First-principles data

r2SCAN run on WGa9 (C2/m) finished: energy of formation = 0.02 eV/atom